DFT results

* cubic CdS (100) with a tetragonal ZnSnAs2 (100) overlayer, fit 2: r²SCAN+rVV10 shortest distance across 2.36 Å